First-principles data

Task: estimate the rev-vdW-DF2 result for AlH2Cl adsorbed on Al-terminated D023-ZrAl3(110) (remark: this method missed its lab check on binding energies).
Answer: harmonic ΔG<sub>ads</sub> at 200 °C, 10 Pa -0.85 eV, harmonic ΔG<sub>ads</sub> at 300 °C, 10 Pa -0.59 eV and harmonic ΔG<sub>ads</sub> at 400 °C, 10 Pa -0.34 eV